Calculated properties

When the gas-phase reaction HfCl4 + Si(NH2)4 → Hf(NHSi(NH2)3)Cl3 + HCl (second reactant: a molecular model of an amino group; surface modeled: silicon nitride) is calculated with PBE0-D3(BJ)//ωB97X-D3(BJ) (remark: not checked against measurements; the saddle lies below the separated products; another of the model's groups binds in the highest saddle, which may lie too low), the activation enthalpy at 298 K relative to the separated reactants on the singlet surface is -21.7 kJ/mol.
We ran r2SCAN on the point defect W_i in Al7GaN8 (#8) (chemically ordered alloy) (remark: the spin is unsure; a lower state may be missing) and found that its N_unpaired (q = +5) is 1, its N_unpaired (q = +4) is 2, its N_unpaired (q = +1) is 1, its N_unpaired (q = 0) is 0.0, its N_unpaired (q = -1) is 1 and its N_unpaired (q = -2) is 0.0.
When the initial uptake of MoOCl4 with no inhibitor on bare Mo(110) versus amorphous Si2N2O with 1.7 NH2, 3.4 OH and 3.4 NH per nm² (precursor partial pressure 10 Pa) is calculated with transition-state theory on r2SCAN+rVV10 (no better than guessing on published processes) (remark: this method missed its lab check on sticking probabilities; first steps on ideal surfaces, not a film's selectivity; one patch of a glass that a learned potential made; the slab has a lower form; this approach missed its lab check on selectivity; uptake on Mo(110) may be too high), the orders of magnitude by which uptake on Mo(110) is faster than on Si2N2O at 250 °C is 0.0, the orders of magnitude by which uptake on Mo(110) is faster than on Si2N2O at 400 °C is 0.5 and the orders of magnitude by which uptake on Mo(110) is faster than on Si2N2O at 550 °C is 1.2.
We ran r2SCAN+rVV10 on the point defect Si_i in wurtzite cadmium(II) selenide (#186) (remark: the guest may have taken a host atom's site) and found that its silicon Bader net charge at a total defect charge of +4 is 2.16 e.
We ran r2SCAN on r2SCAN+rVV10 geometries on a surface Hf atom (bonded to 3 O and 4 F, and to O of the adsorbate; 2.1 Å below the adsorbate-free surface's top heavy atom) beside intact adsorbed EtOH on fluorinated (-111) surface of monoclinic HfO2 with 18.3 F atoms per nm² (surface concentration Γ = 0.76 nm⁻²) (remark: the surface is metastable, as it has a lower form; a bond of the surface opens) and found that its net Bader charge of the hafnium atom in the ground state is 2.73 e and its Bader charge of Hf with the core hole (hole charge included) is 2.91 e.
We ran r2SCAN with half a core hole on an O atom (of a hydroxyl; neighbours Zn at 2.11 Å (which has 4 O), In at 2.28 Å (5 O), In at 2.48 Å (5 O); H at 0.982 Å; 0.98 Å from the defect) at interstitial H (charge +1; as a hydroxyl; nearest metals In at 2.5 Å, Zn at 2.7 Å, In at 2.8 Å, Ga at 2.9 Å and In at 3.1 Å) in amorphous In-Ga-Zn oxide (In:Ga:Zn = 2:1:2) (1 eV broadening, energy scale calibrated to ZnO's measured peak) (remark: such values missed their lab check; a learned potential made the glass) and found that its 5th peak energy in O K-XANES (of 5 peaks) is 546.6 eV.
We ran PBEsol on rescaled r2SCAN geometries on a free-standing 0.65 nm diameter [100] nanowire of columbium (#229) (periodic cell containing 6 atoms) (remark: functionals differ widely on its moments; its moments gain little, and may vanish with more k-points) and found that its largest local magnetic moment on any atom is 0.00 Bohr magnetons.
When an ordered monolayer of the thiol C10H5F17S (R-SH → RS* + ½ H2, R = 1H,1H,2H,2H-perfluorodecyl) on clean molybdenum (110) surface (Γ = 2.86 molecules nm⁻², 1/cell) is calculated with BEEF-vdW on rev-vdW-DF2 geometries (remark: not checked against measurements), the reaction energy per molecule relative to the uncoated surface and gas-phase molecules (negative = favorable) is -3.06 eV and the work function of the surface without the monolayer is 4.79 eV.
When the point defect Zn_i in wurtzite gallium mononitride (direction-averaged, q = +2, n_def = 1e20 cm⁻³, carrier-phonon scattering not included) is calculated with r2SCAN + T-matrix and Boltzmann transport (remark: this method missed its lab check on dopants that give free carriers; the defect's scattering is probably a little low), the lattice thermal conductivity κ_L at 300 K with the defect modeled as a massless force-constant perturbation is 110 W/m·K.
We ran r2SCAN+rVV10 on regular network In-O bond near the interface of a-InGaZnO4 with an a-Al2O3 overlayer (3.3 Å into the amorphous InGaZnO4 from interface 2, total charge 0, reaction: In-O + HF → In-F + H-O) (remark: one path at one site in one model; not checked against measurements) and found that its final-state energy on the reaction path, measured from the unreacted neutral site and isolated HF is -1.07 eV.
When an O atom (in C9H24NO3Si, which has no bond to the surface; bonded to C and Si; one of 3 alike) of reacted (3-aminopropyl)triethoxysilane (turned into C9H24NO3Si (with H from the slab, with no bond to the surface)) on Ru(0001) with 1 ML of H in fcc sites (surface concentration Γ = 0.63 nm⁻²) is calculated with r2SCAN ΔSCF on r2SCAN+rVV10 geometries (remark: not checked against measurements; other products may be lower), the initial-state part of the O 1s shift (relative to O bonded to C and Si in gaseous APTES, after adding the adsorbate-free surface's work function) is 1.88 eV.
When polar orthorhombic (Pca21) HfO2 with Ce on 6.25% of the cation sites (clamped to the polar phase's (111) plane at 0% biaxial strain, in its own lowest orientation, one quasi-random Hf30Ce2O64 cell) is calculated with HSE06 on r2SCAN+rVV10 geometries (remark: not checked against measurements), the E_HOMO − E_HOMO(polar Pca2_1 film), anion-aligned is 0.00 eV and the conduction-band-minimum shift from the polar Pca21 film's value, anion-aligned is 0.00 eV.